When HgTeCl in P-1 is calculated with evGW0@r²SCAN, the computed minimum direct energy gap is 1.863 eV.
We ran HSE06 on CsLiCdO2 in P-1 and found that its computed minimum direct energy gap is 3.004 eV.
When the (010) facet of SrV2O6 in C2/m (3.6 Å slab) is calculated with MS0, the computed minimum direct energy gap is 2.852 eV.
When the (100) facet of MgPb2SSe2 in Imm2 (6.1 Å slab) is calculated with HSE06, the computed minimum direct energy gap is 0.329 eV.
We ran HISS on the (001) facet of ScSbO4 in P21/c (5.3 Å slab) and found that its computed minimum direct energy gap is 4.878 eV.
We ran HSE06 on the (001) surface of Cd3O2Cl2 in P21/c (8.9 Å film) and found that its computed minimum direct energy gap is 3.132 eV.
We ran PBEsol on Ca2LaBiO6 in R-3 and found that its computed minimum direct energy gap is 2.570 eV.
When the (11-20) facet of CdHgS2 in R3m (6.2 Å slab) is calculated with HSE06@PBE, the computed minimum direct energy gap is 2.145 eV.